First-principles data

According to rev-vdW-DF2, Pd2B (R-3m) has a magnetic moment per atom of 0.00 μB/atom.
According to r2SCAN+U, PbBiFeTiO6 (R3) has a magnetic moment per atom of 0.00 μB/atom.
According to r2SCAN+rVV10, cubic Zr6PbTe (Pm-3, No. 200) has a magnetic moment per atom of 0.00 μB/atom.
In experiments on Fe2B (I4/mcm), the saturation moment per atom is 1.28 μB (Al2Cu type, bulk magnetic measurements). At the DFT-r2SCAN level, tetragonal Fe2B (I4/mcm) shows a magnetic moment per atom of 1.55 μB/atom.